[PBEsol] Y2ScInO6 in R-3: conduction-band effective mass = 0.43 m_0
[LDA] ordered Ba0.5Sr0.5AuSF in P4mm: conduction-band effective mass = 0.26 m_0
[PBEsol] Li3SbS3 in R-3, -1% biaxial strain in the (0001) plane (remark: doubtful): conduction-band effective mass = 0.75 m_0
[HSE06] Ba3MoO6 in C2/m, +6.75% shear strain between [100] and [010] (remark: doubtful): conduction-band effective mass = 0.82 m_0
[PBEsol] SrTiV2O8 in P-3m1, +2.4% biaxial strain in the (11-20) plane: conduction-band effective mass = 1.03 m_0
[r²SCAN] ordered CaS0.8Se0.2 in C2/m, +2.25% shear strain between [001] and [010] (remark: doubtful): conduction-band effective mass = 0.42 m_0
[HSE06] AgAlS2 in P3m1, +1.5% shear strain between [1-100] and [0001]: conduction-band effective mass = 0.22 m_0
[MN15-L] Cs2Na2HfS4 in C222: conduction-band effective mass = 0.57 m_0
[LDA] PbH3Cl in Cmc21: conduction-band effective mass = 0.41 m_0
[r²SCAN] Cd2Zn3SSe4 in R3m: conduction-band effective mass = 0.12 m_0
[r²SCAN] MgHg2Pb2Se5 in I-4m2: conduction-band effective mass = 0.37 m_0
[PBEsol] NiGeF4 in C2/c (remark: doubtful): conduction-band effective mass = 2.89 m_0
[AM05] KAg3HfTe4 in P-43m: conduction-band effective mass = 0.34 m_0
[LAK] ordered ZnS0.625Se0.25Te0.125 in P3m1: conduction-band effective mass = 0.20 m_0
[r²SCAN] CuAg3Zn2Si2S8 in P1, +2% uniaxial strain along [010], other dimensions held: conduction-band effective mass = 0.23 m_0
[PBEsol] ordered TlBr0.8I0.2 in C2/m (remark: doubtful): conduction-band effective mass = 0.29 m_0
[HSE06] NaAlSe2 in I-42d: conduction-band effective mass = 0.23 m_0
[PBEsol] Ag3InAl2Se6 in I-4, at 6 GPa: conduction-band effective mass = 0.11 m_0
[PBEsol] YInCO in P63mc: conduction-band effective mass = 0.27 m_0
[TASK] C8H6I4 in P-1, at 6 GPa: conduction-band effective mass = 1.43 m_0
[r2SCAN+D3(BJ)] BiS2 in C2/m, +0.8% uniaxial strain along [001]: conduction-band effective mass = 0.44 m_0
[r2SCAN+rVV10] HfSn4S7Se3 in P3m1: conduction-band effective mass = 0.46 m_0
[LDA] ordered Zr0.5Ti0.5O2 in Pmmm (remark: doubtful): conduction-band effective mass = 0.90 m_0
[rVV10] C12H12N2S2 in P-1 (remark: doubtful): conduction-band effective mass = 2.00 m_0